Ga7P6As (Cm, no. 8) by r2SCAN+D4 → theoretical maximum gap around the Fermi energy 1.767 eV, theoretical HOMO-LUMO energy gap ΔE_HL 1.767 eV
magnesium hafnium zirconium antimonide Mg2HfZrSb4 (P2/m, no. 10) by AM05 → DOS within ~0.4 eV of E_F 0.351 states/eV per atom
Cd2SnS2Se(11-20) surface (P3m1, no. 156), film 7.9 angstroms in thickness by r2SCAN+D3(BJ) → IP 4.6 eV
full-Heusler HfNi2Sn(110) surface (Fm-3m, no. 225), film 11.0 angstroms in thickness by DFT (r2SCAN) → ⟨d_NN⟩ 2.633 Å, z_max − z_min of the slab's atomic positions 9.084 Å, shortest interatomic contact 2.579 Å
NbNiSn intermetallic (F-43m, no. 216), neutral Ni monovacancy (V_Ni), 24-atom supercell, elemental reference states by PET-OMat-S (machine-learned potential) → formation energy E_f 1.3 eV
Mn4Co3Ni intermetallic (P4/mmm, no. 123) by DFT (r2SCAN) → a-axis lattice constant 2.858 Å, cell length c 11.47 Å
RbK3C4O4 (Amm2, no. 38) by WC → effective mass of electrons 0.67 m₀
SnTeS4 (Pmn21), Ga substituting for Te, 1 in 4 by r2SCAN+D3(BJ)-ATM → theoretical HOMO-LUMO energy gap ΔE_HL 0.000 eV
In2TeS4(100) surface (I4/m, no. 87), film 10.9 angstroms in thickness by DFT (r2SCAN) → ⟨d_NN⟩ 2.479 Å, z_max − z_min of the slab's atomic positions 10.04 Å, shortest interatomic contact 2.421 Å
SrCaSi4 (I-4m2), (100) surface, 6.5 Å film by r2SCAN+SOC → electron work function 3.5 eV
sodium osmium oxide NaOsO3 (Pnma, no. 62), (100)-oriented surface, film 10.7 angstroms in thickness by DFT (r2SCAN) → surface energy γ 1.2 J/m²
magnesium beryllium selenide MgBeSe2 (Cm, no. 8) by HISS (remark: doubtful) → effective mass of electrons 0.41 m₀